Calculated properties

crystal & space group & case & theory & remark & result \\
\hline
α-quartz silica & - & Cu$_{\mathrm{Si}}$ center, charge 0, spin 3/2, about C2 symmetry, nucleus: O with 2 Si at 1.61 Å, 4.25 Å from the atom with the most spin, mean of 2 alike & r2SCAN on HSE06 geometries & in a test radical the isotropic part was over 25% off the all-electron value & isotropic ¹⁷O HFCC -3.47 MHz; ¹⁷O anisotropic hfi parameter (A∥ − a)/2 -1.15 MHz \\
polar orthorhombic hafnia & Pca2$_1$, no. 29 & (H$_{\mathrm{i}}$–H$_{\mathrm{i}}$) defect complex, charge +1, spin 1/2, about C1 symmetry, nucleus: O with 4 Hf at 2.11 to 2.29 Å, 2.66 Å from the atom with the most spin & DD-PBE0 on HSE06 geometries & this charge is never the stable one; the electron may be partly the host's own & isotropic ¹⁷O HFCC -18.3 MHz; ¹⁷O anisotropic hfi parameter (A∥ − a)/2 -8.44 MHz; oxygen-17 quadrupole coupling constant (QCC) 1.04 MHz; spin density integrated over the atom's Voronoi cell 0.072 electrons \\
alpha-Al2O3 & R-3c & C on O's site, charge +3, spin 1/2, about C1 symmetry, nucleus: O with 4 Al at 1.84 to 1.97 Å, 2.61 Å from the atom with the most spin & DD-PBE0 on HSE06 geometries & - & isotropic ¹⁷O HFCC -11.0 MHz; ¹⁷O anisotropic hfi parameter (A∥ − a)/2 -5.08 MHz; oxygen-17 quadrupole coupling constant (QCC) 2.24 MHz; spin density integrated over the atom's Voronoi cell 0.028 electrons \\